Q: What does DFT (r2SCAN) give for rutile VO₂(001) (No. 136) (4.3 Å thick) (remark: doubtful: it includes the strain energy of another functional's geometry)?
A: The specific surface energy is 1.77 J/m2.

Q: What does DFT (PBE) give for RuNiGe₂(010) (No. 31) (17.0 Å thick)?
A: The specific surface energy is 2.18 J/m2.

Q: What does DFT (PBEsol) give for corundum-type Ga₂O₃(0001) (9.0 Å thick)?
A: The specific surface energy is 1.11 J/m2.

Task: estimate the DFT (LDA) result for Zn₄SSe₂Te(112̄0) (No. 156) (4.0 Å thick) (remark: doubtful: it includes the strain energy of another functional's geometry).
Answer: specific surface energy 0.43 J/m2

Task: estimate the PET-MAD-S 1.6 (machine-learned potential) result for the (11-20) surface of KInS2 (R-3m) (3.9 Å film).
Answer: specific surface energy 0.23 J/m2

Task: estimate the DFT (r2SCAN) result for Cs₆InAs₃(010) (No. 11) (12.9 Å thick).
Answer: specific surface energy 0.21 J/m2

Task: estimate the MACE-MPA-0 (machine-learned potential) result for the (0001) surface of β-Si3N4 (P63/m) (4.4 Å film).
Answer: specific surface energy 2.65 J/m2
Measurements on Si3N4 (phase not stated) find a mean surface energy of 1.8 J/m² (powder, clean, not oxidised).

Q: What does PET-OMat-S (machine-learned potential) give for Ge₂Sb₂Te₅(010) (No. 8) (12.2 Å thick)?
A: The specific surface energy is 0.07 J/m2.

Q: What does DFT (PBEsol) give for the (010) surface of InGaAlSb3 (Imm2) (6.7 Å film)?
A: The specific surface energy is 0.55 J/m2.

Q: What does PET-OMat-S (machine-learned potential) give for TaMoN₂(101̄0) (No. 164) (5.0 Å thick)?
A: The specific surface energy is 1.73 J/m2.

Task: estimate the DFT (PBEsol) result for the (101) surface of RhPb2 (I4/mcm) (8.8 Å film).
Answer: specific surface energy 0.72 J/m2

Task: estimate the PET-OMat-S+D3(BJ) (machine-learned potential) result for NbP(100) (No. 109) (5.0 Å thick).
Answer: specific surface energy 3.27 J/m2

Q: What does DFT (PBE) give for the (001) surface of CoCu (P2/m) (18.2 Å film) (remark: doubtful: it includes the strain energy of another functional's geometry)?
A: The specific surface energy is 1.64 J/m2.

Task: estimate the EAM (force field) result for the (010) surface of CoAgCu3 (Imm2) (5.5 Å film).
Answer: specific surface energy 1.53 J/m2

Task: estimate the DFT (PBE) result for the (0001) surface of trigonal Te (P3121) (6.0 Å film).
Answer: specific surface energy 0.18 J/m2

Q: What does DFT (PBEsol) give for MgAgAs-type LuNiSb(110) (8.7 Å thick)?
A: The specific surface energy is 1.52 J/m2.

Task: estimate the SevenNet-0 (machine-learned potential) result for the (100) surface of MgZn3O4 (Imm2) (6.9 Å film).
Answer: specific surface energy 1.02 J/m2

Task: estimate the DFT (PBE) result for MnP-type PtSi(001) (12.0 Å thick).
Answer: specific surface energy 1.43 J/m2

Task: estimate the MACE-MPA-0 (machine-learned potential) result for NbWGeSi₃(010) (No. 38) (6.9 Å thick).
Answer: specific surface energy 1.63 J/m2

Task: estimate the RPBE+D3(BJ) result for B2 CsI(110) (9.6 Å thick) (remark: doubtful: it includes the strain energy of another functional's geometry).
Answer: specific surface energy 0.45 J/m2

Task: estimate the DFT (PBE) result for the (001) surface of rutile TiO2 (P42/mnm) (5.9 Å film).
Answer: specific surface energy 0.88 J/m2
As measured, TiO2 (rutile, P42/mnm) has a mean surface energy of 2.2 J/m² (calorimetry).

Task: estimate the PET-OMat-S (machine-learned potential) result for the (110) surface of NbZrCN (P4/mmm) (4.5 Å film).
Answer: specific surface energy 1.32 J/m2

Task: estimate the PET-OMat-S (machine-learned potential) result for CdHg₄S₅(100) (No. 44) (4.2 Å thick).
Answer: specific surface energy 0.15 J/m2

Q: What does DFT (PBEsol) give for Au₃In(100) (No. 59) (7.1 Å thick)?
A: The specific surface energy is 0.84 J/m2.